LaCeNiCu2 [Cmcm] by GGA-PBEsol => calculated band gap 0.0 eV